DFT results

La4NiAu3Pb4 in P-43m / r2SCAN / calculated density: 9.94 g cm⁻³ / energy above the convex hull of competing phases: 24 meV/atom / cohesive energy: 4.26 eV per atom / DOS at EF: 0.51 per eV per atom
Bi₃SbS₆ in Pm / r2SCAN / calculated density: 5.89 g cm⁻³ / energy above the convex hull of competing phases: 28 meV/atom / cohesive energy: 3.08 eV per atom
Fe₂CoRu in Fm3̄m / OFR2 / calculated density: 9.27 g cm⁻³ / DOS at EF: 0.45 per eV per atom
Ti5Os4 in P-3m1 / r2SCAN / calculated density: 12.45 g cm⁻³ / energy above the convex hull of competing phases: 16 meV/atom / cohesive energy: 6.92 eV per atom / DOS at EF: 0.33 per eV per atom
Cu₁₆B₁₆OSe₃₁ in P2 / r2SCANh / calculated density: 5.66 g cm⁻³ / energy above the convex hull of competing phases: 37 meV/atom
pyrochlore Nd₂Ir₂O₇ / r2SCAN / calculated density: 9.29 g cm⁻³ / energy above the convex hull of competing phases: -1 meV/atom / DOS at EF: 0.20 per eV per atom
ordered SrSn₀.₅Ge₀.₅O₃ in I4/m / r2SCAN / calculated density: 6.35 g cm⁻³ / energy above the convex hull of competing phases: 45 meV/atom / cohesive energy: 5.23 eV per atom
Mg₂₇Te₁₆Se₇S₄ in F4̄3m / r2SCAN+rVV10 / calculated density: 4.47 g cm⁻³ / energy above the convex hull of competing phases: 72 meV/atom / cohesive energy: 3.40 eV per atom
Sr3NiCu2 in P-3m1 / r2SCAN / calculated density: 4.09 g cm⁻³ / energy above the convex hull of competing phases: 11 meV/atom / cohesive energy: 3.02 eV per atom / DOS at EF: 0.54 per eV per atom
Sn4As3 in R-3m / r2SCAN+rVV10 / calculated density: 6.66 g cm⁻³ / energy above the convex hull of competing phases: -7 meV/atom / cohesive energy: 3.38 eV per atom / DOS at EF: 0.26 per eV per atom
SrSnS₂ in R3̄m / r2SCAN+rVV10 / calculated density: 4.30 g cm⁻³ / energy above the convex hull of competing phases: 101 meV/atom / cohesive energy: 4.30 eV per atom
MgPdO₃ in R3̄ / r2SCAN+rVV10 / calculated density: 5.69 g cm⁻³ / energy above the convex hull of competing phases: 12 meV/atom / cohesive energy: 4.51 eV per atom
YCuTh₂O₅S in P4/nmm / r2SCAN / calculated density: 8.11 g cm⁻³ / energy above the convex hull of competing phases: 30 meV/atom / cohesive energy: 7.09 eV per atom
AgTaO₃ in C2/m / r2SCAN / calculated density: 7.82 g cm⁻³ / energy above the convex hull of competing phases: -2 meV/atom / cohesive energy: 6.10 eV per atom [lab value: AgTaO3 (perovskite type): density 9.244 g/cm³ (X-ray cell volume)]
Sr3SbO in Pm-3m / r2SCAN / calculated density: 5.01 g cm⁻³ / energy above the convex hull of competing phases: 149 meV/atom / cohesive energy: 3.88 eV per atom / DOS at EF: 0.52 per eV per atom
LiScMg₇Zn in P4/nmm / r2SCAN / calculated density: 2.26 g cm⁻³ / energy above the convex hull of competing phases: 54 meV/atom / cohesive energy: 1.95 eV per atom / DOS at EF: 0.42 per eV per atom